We ran DFT (r2SCAN) on B on Si's site next to Zr on Si's site in α-quartz SiO2 (space group P3221) and found that its binding energy of the complex for B_{Si} (q = 0) + Zr_{Si} (q = 0) -> (B_{Si}-Zr_{Si}) (q = 0) (> 0 is attractive) is 0.47 eV and its binding energy of the complex for B_{Si} (q = -1) + Zr_{Si} (q = 0) -> (B_{Si}-Zr_{Si}) (q = -1) (> 0 is attractive) is 0.32 eV.
When Pb replacing Tl (PbTl) in BiTlTe2 (space group R-3m) is calculated with r2SCAN+rVV10 with HSE06 band edges (remark: further charges may be stable), the ε(+/0) − Ev is 0.67 eV and the donor ionization energy (+/0) is 0.00 eV.
When Ni replacing Ti (NiTi) in tetragonal TiBaO3 is calculated with r2SCAN with HSE06 band edges (remark: further charges may be stable; By its imaginary polar vibration the perfect crystal would distort at 0 K, and these numbers are for the undistorted form), the ε(0/2-) − Ev is 0.97 eV and the Ec − ε(0/2-) is 2.34 eV.
When the (10-10) surface of Na2BaMg(PO4)2 (space group P-3) (ending in O over NaPO, from the bulk band edges) is calculated with DFT (r2SCAN), the electron affinity (EA) is 1.19 eV.
We ran DFT (r2SCAN) on the (001) surface plane of Sn2La (space group Cmmm) (terminated by half a layer of La2Sn, with 3 Sn beneath) and found that its workfunction is 2.77 eV.
When the (110) surface of VFe (space group Pm-3m) (ending in VFe over VFe) is calculated with DFT (r2SCAN), the local moment on the vanadium atoms nearest the surface is 2.02 μ_B and the local moment on the iron atoms nearest the surface is 2.66 μ_B.
We ran r2SCAN with HSE06 band edges on a Cu interstitial (Cu_{i}) in α-P3N5 (space group C2/c) and found that its zero-phonon energy for electron capture at a centre of charge +2 is 4.83 eV, its structural relaxation energy after a defect of charge +2 captures an electron is 0.69 eV, its average phonon energy ⟨ħω⟩ for electron trapping at a defect of charge +2 is 78 meV, its configuration-coordinate crossing-point barrier for electron capture by the +2 charge state is 6.20 eV, its Eem (radiative e⁻ capture, initial charge +2) is 4.14 eV and its 300 K emission peak width (FWHM) for capture of a CBM electron by the +2 charge state is 0.57 eV.
We ran DFT (r2SCAN) on the complex formed by C replacing O and N replacing O (CO–NO) in monoclinic HfO2 (space group P21/c) (remark: C_O–N_O(+7) may not be converged; a level of C_O–N_O may be missing) and found that its metastable ε(7+/6+) − Ev is -0.17 eV.
When a neutral F vacancy (VF) in strontium fluorapatite (Sr5P3O12F) (fluorine chemical potential at its upper limit) is calculated with DFT (r2SCAN), the formation energy E_f is 6.75 eV.
When Nb5SrSe8 (space group C2/m) is calculated with DFT (r2SCAN), the formation enthalpy is -1.12 eV per atom.
When the complex formed by Si replacing Ga and a native N interstitial (Si_{Ga}–N_{i}) in wurtzite GaN (space group P63mc) is calculated with DFT (r2SCAN), the ε(2+/+) − Ev is 0.54 eV and the ε(+/0) − Ev is 1.28 eV.
When a S-on-B antisite (SB) in CaB4S7 (space group Pmn21) (site multiplicity 4, Wyckoff letter b, coordinates 0.12, 0.67, 0.37) is calculated with r2SCAN with HSE06 band edges (remark: further charges may be stable), the unpaired electron number in the q = +3 state is 0.00, the unpaired electron number in the q = +2 state is 1, the unpaired electron number in the q = +1 state is 0.00, the unpaired electron number in the q = 0 state is 1, the unpaired electron number in the q = -1 state is 0.00 and the unpaired electron number in the q = -3 state is 0.00.